First-principles data

crystal; space group; theory; E_hull [meV/atom]; atomization energy per atom [eV/atom]; ρ [g/cm³]; formation enthalpy with spin-orbit coupling [eV/atom]
CdZn2Te3; Cc; r2SCAN+rVV10; 5; 2.56; 5.75; -0.514